Computed values

Crystal & Symmetry & Case & Functional & Remark & Result & expt. \\
\hline
LiZn$_3$ & Pnma & - & r2SCAN, Reuss's bound at 300 K & - & bulk modulus (Reuss bound) at room temperature calculated with r²SCAN 57.2 GPa & - \\
BAsO$_3$ & R3 & - & the Bethe-Salpeter equation (on r2SCAN's bands) & - & BSE-calculated electron–hole binding energy of the lowest-lying spin-singlet exciton 1.458 eV; energy of the first bright exciton relative to the lowest singlet exciton 0.000 meV; offset above S$_1$ of the lowest singlet exciton that is not optically dark 0.000 meV; total oscillator strength density of the lowest-lying bright exciton 9.68 per nm³; oscillator strength of the first bright exciton along its strongest polarization direction 14.5 per nm³; singlet–triplet exchange splitting of the lowest exciton 1148.8 meV & - \\
β-GaO(OH) & - & - & r2SCAN+rVV10 & - & theoretical density 5.47 g cm⁻³; decomposition energy (negative if stable) 10 meV per atom; cohesive energy (E$_{coh}$) 4.54 eV/atom & GaO(OH) (orthorhombic, Pnma): density = 5.2 g/cm³ \\
Sc$_4$SiSe$_3$ & I4/mmm & - & PBEsol & - & shear modulus 55 GPa; Young's modulus (Y) 136 GPa & - \\
HfZr$_2$Se$_6$ & P-31m & - & r2SCAN+rVV10 & - & shear modulus 24 GPa; Young's modulus (Y) 59 GPa & - \\
NbSe$_2$I$_2$ & C2/m & temperature: 600, bands: hse06, carriers: electrons, doping: 19 & AMSET without the carriers' screening of phonons (r2SCAN's bands fitted to HSE06's, with spin-orbit coupling) & - & electron mobility at 600 K (AMSET) 11 cm²/Vs; AMSET electron mobility along the second-best axis at 600 K 8 cm²/Vs; polar optical phonon (POP) fraction of intrinsic electron scattering at 600 K 90 %; intrinsic electron–polar-phonon scattering rate at 600 K 92.7 per ps; μ$_n$ from AMSET at 600 K and 10¹⁹ electrons/cm³ 8 cm²/Vs; electrical conductivity at an electron concentration of 10¹⁹ cm⁻³ and 600 K (AMSET) 12 S/cm & - \\
K2NaAu2 & P42/mnm & - & r²SCAN & - & formation energy from the elements -0.24 eV/atom & - \\
La$_2$NiTe$_6$ & Amm2 & - & r²SCAN & - & intermediate plasma frequency ω$_p$ normalized to the smallest ω$_p$ 11.9 & - \\
Y3ScO6 & Ia-3 & - & DD-RSH-CAM with spin-orbit coupling & - & theoretical E$_g$^dir − E$_g$ (DD-RSH-CAM) 0.00 eV & - \\
Pd$_2$S$_3$ & Pmmn & - & r2SCAN+rVV10 & - & cell volume per atom 20.7 Å^3/atom & - \\
BeAl$_4$S$_7$ & C2 & - & r²SCAN & - & theoretical band gap E$_g$ 3.15 eV & - \\
Na2InAlGe4 & Cc & (11-1) surface & r2SCAN+rVV10 & may be polar & surface energy σ 0.82 J/m² & - \\
Be$_2$B$_4$C$_5$ & I-4m2 & - & r²SCAN & - & cell volume per atom 6.7 Å^3/atom & - \\
VW$_4$ & R-3m & - & r²SCAN & - & theoretical density 17.00 g cm⁻³; decomposition energy (negative if stable) -3 meV per atom; cohesive energy (E$_{coh}$) 7.39 eV/atom; electronic density of states at the Fermi level N(E$_F$) 0.39 per eV per atom & - \\
marcasite-type RuAs$_2$ & - & temperature: 300, bands: hse06, carriers: electrons, doping: 19 & perturbation theory (r2SCAN) & - & clamped-ion permittivity ε$_∞$ used for AMSET transport calculations 19.8 & - \\
Zn$_2$Mn$_2$GeO$_8$ & C2/m & temperature: 300 & r²SCAN & - & τ$_{4ph}$⁻¹/τ$_{tot}$⁻¹ for heat-carrying modes (r2SCAN-BTE, T = 300 K) 6.4 %; MFP below which phonons contribute 50% of κ$_{lat}$ at room temperature (r²SCAN, BTE) 84.0 nm & - \\